Simulation summary

## reaction Ru(Me-amd)2* + H* → Ru(Me-amd)* + HMe-amd* on Al-terminated RuAl(100), HMe-amd: N,N'-dimethylacetamidine, Me-amd: N,N'-dimethylacetamidinate
rev-vdW-DF2 results
remark: this method missed its lab check; only an estimate, as no saddle converged
activation barrier from the separately adsorbed reactants: 1.98 eV

## reaction Mo(N(CH3)2)* + H* → Mo* + HN(CH3)2* on Mo(321)
RPBE//rev-vdW-DF2 results
remark: the saddle is only one stage's, and another may be higher; the barrier may be too low, as DFT didn't follow the whole path; DFT didn't follow the whole path
activation barrier from the separately adsorbed reactants: 1.55 eV

## reaction Ru(CH2CHCHCH2)(PhEt)* + O* → Ru(PhEt)* + CH2CHCHCH2O* on Ru(0001), PhEt: ethylbenzene
r2SCAN+rVV10//rev-vdW-DF2 results
remark: the same calculation in rev-vdW-DF2 missed its lab check; only an estimate, as no saddle converged
activation barrier from the separately adsorbed reactants: 2.04 eV

## step in which adsorbed CHCHCCHC and adsorbed O react to give adsorbed CCHCCHC and adsorbed OH on Ni(111)
r2SCAN+rVV10//rev-vdW-DF2 results
remark: the same calculation in rev-vdW-DF2 missed its lab check
activation barrier from the separately adsorbed reactants: 1.51 eV

## step in which adsorbed Ir(CH2CHCH2)2 and adsorbed O react to give adsorbed Ir(CH2CHCH2)(CH2CHCH) and adsorbed OH on Ir(211)
RPBE//rev-vdW-DF2 results
activation barrier from the separately adsorbed reactants: 1.59 eV

## step in which adsorbed CH3C(O)NCH2 and adsorbed O react to give adsorbed CH3C(O)NCH and adsorbed OH on Co(0001)
optB88-vdW//rev-vdW-DF2 results
remark: the same calculation in rev-vdW-DF2 missed its lab check
activation barrier from the separately adsorbed reactants: 1.20 eV

## reaction of adsorbed ScI3 with adsorbed Al to form adsorbed ScI2 and adsorbed AlI on Al/Sc-terminated Al3Sc(111)
RPBE//rev-vdW-DF2 results
activation barrier from the separately adsorbed reactants: 0.64 eV

## reaction Rh(cod)* + O* → Rh* + cyclo[CH(O)CH2CH2CHCHCH2CH2CH]* on Rh(211), cod: 1,5-cyclooctadiene
rev-vdW-DF2 results
remark: this method missed its lab check; the saddle has no imaginary mode on a rigid slab; the saddle is only one stage's, and another may be higher; DFT didn't follow the whole path
activation barrier from the separately adsorbed reactants: 2.66 eV

## reaction Ru(Me-amd)2(CO)2* + H* → Ru(Me-amd)(CO)2* + HMe-amd* on Ru/Si-terminated CsCl-type RuSi(110), HMe-amd: N,N'-dimethylacetamidine, Me-amd: N,N'-dimethylacetamidinate
RPBE//rev-vdW-DF2 results
remark: the saddle is only one stage's, and another may be higher; DFT didn't follow the whole path
activation barrier from the separately adsorbed reactants: 0.78 eV

## reaction Ta(N(CH3)2)* + H* → Ta* + HN(CH3)2* on Al-terminated Al3Ta(110)
r2SCAN+rVV10//rev-vdW-DF2 results
remark: the same calculation in rev-vdW-DF2 missed its lab check; the saddle is only one stage's, and another may be higher; DFT didn't follow the whole path
activation barrier from the separately adsorbed reactants: 1.23 eV

## the reaction MoBr* + H* → Mo* + HBr* on Si-terminated Mo5Si3(110)
optB88-vdW//rev-vdW-DF2 results
remark: the same calculation in rev-vdW-DF2 missed its lab check; the saddle is mainly another motion than the bond's breaking
activation barrier from the separately adsorbed reactants: 2.55 eV

## reaction Nb(N(CH3)2)* + H* → Nb* + HN(CH3)2* on Si-terminated NbSi2(10-12)
optB88-vdW//rev-vdW-DF2 results
remark: the same calculation in rev-vdW-DF2 missed its lab check
activation barrier from the separately adsorbed reactants: 1.80 eV

## adsorbed MoCl5 + adsorbed Si → adsorbed MoCl4 + adsorbed SiCl on Si-terminated tetragonal MoSi2(112)
r2SCAN+rVV10//rev-vdW-DF2 results
remark: the same calculation in rev-vdW-DF2 missed its lab check; the surface itself rearranges; a lower path, on which other bonds change too, may exist; further bonds break past the saddle
activation barrier from the separately adsorbed reactants: 0.73 eV

## reaction TiBr4* + AlI2* → AlBrI2* + TiBr3* on the Al-terminated Al3Ti(110) surface
RPBE//rev-vdW-DF2 results
remark: the program warned about an electronic state; further bonds break past the saddle
activation barrier from the separately adsorbed reactants: 0.42 eV

## the reaction Al(CH3CH(CH2)CH3)2* + TiBr4* → Al(CH3CH(CH2)CH3)2Br* + TiBr3* on Al-terminated γ-TiAl(110)
RPBE//rev-vdW-DF2 results
remark: may include the slab's own magnetism; the program warned about an electronic state; close to its periodic image, so may depend on the cell's size; a lower minimum lies just before the saddle
activation barrier from the separately adsorbed reactants: 0.36 eV

## reaction NH* + O* → OH* + N* on Si-terminated C54-TiSi2(111)
r2SCAN+rVV10//rev-vdW-DF2 results
remark: the same calculation in rev-vdW-DF2 missed its lab check
activation barrier from the separately adsorbed reactants: 0.64 eV